r2SCAN+rVV10 predicts that Ba3Rh2Bi4 (space group C2/m) has a Bi 6p orbital occupancy per atom of 3.9 and an occupied Bi 6p band center relative to the Fermi level of -2.57 eV.

DFT-r2SCAN predicts that CeIn₂Ru (space group Cmcm) has a D(EF) of 0.54 per eV per atom.

r2SCAN+rVV10 predicts that BeCs₂HfTe₄ (space group Fddd) has a formation enthalpy of -1.00 eV/atom.

DFT-r2SCAN predicts that Bi₂ClDyO₄ (space group P4/mmm) has a Dy 5d orbital occupancy per atom of 1.1, a centroid of the occupied Dy 5d PDOS (E_VBM = 0) of -2.91 eV, a Bi 6s orbital occupancy per atom of 1.7, a centroid of the occupied Bi 6s PDOS (E_VBM = 0) of -8.14 eV, a Bi 6p orbital occupancy per atom of 1.4 and a centroid of the occupied Bi 6p PDOS (E_VBM = 0) of -3.37 eV.